Simulation summary

HISS predicts that an unsaturated As bond with As, Ga and In back-bonds, one each, near the interface of Al₂O₃ on As-terminated In₀.₅Ga₀.₅As(001) (1.3 Å into the In0.5Ga0.5As from interface 1, the upper As-terminated (001) face of In0.5Ga0.5As against Al2O3, total charge 0, reaction: As• + H2O → As-OH + H) (remark: one path at one site in one model; the released atom ends up bonded, not free; an end point may not be fully relaxed; may include a change elsewhere in the stack; the path dips below its start; not checked against measurements) has a reaction energy (final less initial state) of 1.23 eV. HSE06 gives a threefold-coordinated Si atom with one dangling bond and three C neighbours, near the interface between SiO₂ and the polar (0001) and (000-1) faces of 4H-SiC (model no. 3) (0.6 Å into the 4H-SiC from interface 1, the Si face, (0001), of 4H-SiC against SiO2, total charge +1, reaction: Si-H + H on an anion → bare Si + H2) (remark: one path at one site in one model; the reactants have a lower arrangement; this method missed its lab check) a forward barrier of 0.80 eV and a reaction energy (final less initial state) of 0.34 eV.